First-principles data

| Formula | Space group | Theory | Result |
|---|---|---|---|
| Ca₆O₈Ti | #225 | r²SCAN | nearest neighbours (Ti–O) 2.01 Å; nearest neighbours (Ca–O) 2.35 Å |
| C₄H₄ClNOS | #14 | r2SCAN+rVV10 | nearest neighbours (C–H) 1.08 Å; nearest neighbours (C–O) 1.24 Å; nearest neighbours (C–C) 1.35 Å; nearest neighbours (C–N) 1.39 Å; nearest neighbours (N–S) 1.69 Å; nearest neighbours (C–Cl) 1.70 Å |
| AuGa₃Na | #107 | r²SCAN | nearest neighbours (Au–Ga) 2.51 Å; nearest neighbours (Ga–Ga) 2.61 Å; nearest neighbours (Na–Au) 3.16 Å |
| TlLa2ScO6 | P21/c | r²SCAN | nearest neighbours (Sc–O) 2.09 Å; nearest neighbours (Tl–O) 2.26 Å; nearest neighbours (La–O) 2.37 Å |
| C₃Ca₂Na₂O₉ | #38 | r²SCAN | nearest neighbours (C–O) 1.28 Å; nearest neighbours (Na–O) 2.29 Å; nearest neighbours (Ca–O) 2.39 Å |
| BaBr₅Pd | #15 | r2SCAN+rVV10 | nearest neighbours (Pd–Br) 2.46 Å; nearest neighbours (Ba–Br) 3.26 Å |
| Mg2Au5Ga | Pbam | r²SCAN | nearest neighbours (Au–Ga) 2.68 Å; nearest neighbours (Mg–Au) 2.82 Å |
| HoNiGe2 | Cmcm | r²SCAN | nearest neighbours (Ni–Ge) 2.27 Å; nearest neighbours (Ho–Ge) 3.09 Å |